barium metaniobate (Pbam, no. 55), native O interstitial (Oᵢ) | hybrid DFT (HSE06) | charge-state transition level (0/2+) referenced to the VBM: 1.30 eV | charge-state transition level (0/2+) under the CBM: 2.78 eV | charge-state transition level (2−/0) referenced to the VBM: 2.21 eV | charge-state transition level (2−/0) under the CBM: 1.87 eV
SrIn₂Se₄ (Fddd, no. 70), native Se interstitial (Seᵢ) | r2SCAN+rVV10 with HSE06 band edges (remark: further charges may be stable) | charge-state transition level (0/2+) referenced to the VBM: 0.70 eV | charge-state transition level (0/2+) under the CBM: 1.85 eV | charge-state transition level (2−/0) referenced to the VBM: 1.69 eV | charge-state transition level (2−/0) under the CBM: 0.86 eV
NaPr(SeO₄)₂ (P1̄, no. 2), Zr replacing Pr (Zr(Pr)) | hybrid DFT (HSE06) (remark: 4f levels left out) | charge-state transition level (1−/1+) referenced to the VBM: 3.38 eV | charge-state transition level (1−/1+) under the CBM: 2.40 eV
ordered Hf₀.₅Zr₀.₅O₂ (Pc, no. 7), Si–Si defect pair (Si(Hf)–Si(Hf)), ordered alloy | hybrid DFT (HSE06) | charge-state transition level (0/1+) referenced to the VBM: 1.22 eV | charge-state transition level (0/1+) under the CBM: 4.36 eV
Li₂Mg₂(SO₄)₃ (Pbcn, no. 60), C replacing O (C(O)), 8d site (0.18, 0.17, 0.74) | hybrid DFT (HSE06) | charge-state transition level (0/1+) referenced to the VBM: 3.50 eV | charge-state transition level (0/1+) under the CBM: 4.27 eV | charge-state transition level (1−/0) referenced to the VBM: 5.11 eV | charge-state transition level (1−/0) under the CBM: 2.66 eV | charge-state transition level (2−/1−) referenced to the VBM: 5.56 eV | charge-state transition level (2−/1−) under the CBM: 2.20 eV
Ca₃Al₂As₄ (C2/c, no. 15), C replacing As (C(As)), 8f (0.15, 0.09, 0.94) | r2SCAN with HSE06 band edges | charge-state transition level (1−/0) referenced to the VBM: 0.01 eV | charge-state transition level (1−/0) under the CBM: 1.72 eV
Mg2Ge3O8 (C2/m), Ge on Mg's site | DD-RSH-CAM (remark: further charges may be stable) | charge-state transition level (0/2+) referenced to the VBM: 4.92 eV | charge-state transition level (0/2+) under the CBM: 2.29 eV
α-aluminium oxide, C–C defect pair (C(Al)–C(O)) | DFT (r2SCAN) (remark: C_Al–C_O(+5) may not be converged; the host may rearrange around C_Al–C_O(+4); the host may rearrange around C_Al–C_O(+5); a level of C_Al–C_O may be missing) | charge-state transition level (4+/5+) referenced to the VBM: 0.28 eV
ZnSc₂O₄ (Fd3̄m, no. 227), Cl replacing O (Cl(O)) | r2SCAN with HSE06 band edges | charge-state transition level (0/1+) referenced to the VBM: 4.85 eV | charge-state transition level (0/1+) under the CBM: 0.03 eV
AgI₃O₈ (Pnc2, no. 30), O vacancy defect (Vac(O)), 4c position, (x, y, z) = (0.08, 0.25, 0.41) | r2SCAN with HSE06 band edges (remark: further charges may be stable) | charge-state transition level (0/2+) referenced to the VBM: 1.21 eV | charge-state transition level (0/2+) under the CBM: 2.52 eV
monoclinic HfO2 (P21/c), Sn on Hf's site next to a vacancy of Hf | PBE0 (remark: the host may rearrange around Sn_Hf–v_Hf(-2); Sn_Hf–v_Hf(-4) may not be converged; Sn_Hf–v_Hf can rearrange into a lower defect) | charge-state transition level (4−/2−) referenced to the VBM: 2.55 eV
CuScHfSe₄ (Imma, no. 74), Mn replacing Hf (Mn(Hf)) | r2SCAN with HSE06 band edges | charge-state transition level (1−/0) referenced to the VBM: 0.32 eV | charge-state transition level (1−/0) under the CBM: 0.27 eV | charge-state transition level (2−/1−) referenced to the VBM: 0.50 eV | charge-state transition level (2−/1−) under the CBM: 0.09 eV
zinc-blende GaP (F-43m), Si on Ga's site next to a vacancy of P | hybrid DFT (HSE06) (remark: Si_Ga–v_P can rearrange into a lower defect) | charge-state transition level (0/2+) referenced to the VBM: 0.83 eV | charge-state transition level (0/2+) under the CBM: 1.41 eV | charge-state transition level (1−/0) referenced to the VBM: 1.50 eV | charge-state transition level (1−/0) under the CBM: 0.74 eV
Ba₂Bi₂O₇ (Imma, no. 74), antisite Bi on the Ba sublattice (Bi(Ba)), 4a site at (0, 0, 0) | hybrid DFT (HSE06) (remark: further charges may be stable) | charge-state transition level (0/1+) referenced to the VBM: 1.42 eV | charge-state transition level (0/1+) under the CBM: 0.01 eV
diamond (carbon), substitutional As (As(C)) | DFT (r2SCAN) | charge-state transition level (0/1+) referenced to the VBM: 4.33 eV
CdBeSe₂ (Pna2₁, no. 33), F replacing Se (F(Se)), 4a site at (0.11, 0.15, 0.6) | hybrid DFT (HSE06) | charge-state transition level (1−/1+) referenced to the VBM: 1.92 eV | charge-state transition level (1−/1+) under the CBM: 0.89 eV